When GeSi$_2$O$_6$ in C2 ([100] axis strained uniaxially by +1%) is calculated with DFT (PBE), the lowest optical phonon at the zone centre (negative if imaginary) is 111.7 cm⁻¹.